## Fe2MnGe (F-43m)
r2SCAN meta-GGA results
ε2^inter(0.5 eV): 37
ε2^inter(0.75 eV): 27
ε2^inter(1 eV): 16
ε2^inter(1.25 eV): 14
ε2^inter(1.5 eV): 14
ε2^inter(2 eV): 17

## ZrNi6Al (P4/mmm)
r2SCAN meta-GGA results
ε2^inter(0.5 eV): 24
ε2^inter(0.75 eV): 33
ε2^inter(1 eV): 40
ε2^inter(1.25 eV): 45
ε2^inter(1.5 eV): 44
ε2^inter(2 eV): 33

## PrAgSb2 (P4/nmm)
r2SCAN+rVV10 results
ε2^inter(3 eV): 15
ε2^inter(5 eV): 7.9

## Ca5Au3 (P63/mcm)
r2SCAN meta-GGA results
ε2^inter(3 eV): 1.2
ε2^inter(5 eV): 4.6

## In3GeO6 (Cmc21)
r2SCAN meta-GGA results
ε2^inter(3 eV): 0.16
ε2^inter(5 eV): 1.2

## AgCu2O4 (I41/a)
r2SCAN meta-GGA results
ε2^inter(0.5 eV): 10
ε2^inter(0.75 eV): 4.6
ε2^inter(1 eV): 5.1
ε2^inter(1.25 eV): 11
ε2^inter(1.5 eV): 20
ε2^inter(2 eV): 12

## YbPb (P4/mmm)
r2SCAN meta-GGA results
ε2^inter(0.5 eV): 49
ε2^inter(0.75 eV): 82
ε2^inter(1 eV): 40
ε2^inter(1.25 eV): 21
ε2^inter(1.5 eV): 17
ε2^inter(2 eV): 11

## KEuS2 (R-3m)
r2SCAN+rVV10 results
ε2^inter(3 eV): 0.65
ε2^inter(5 eV): 3.3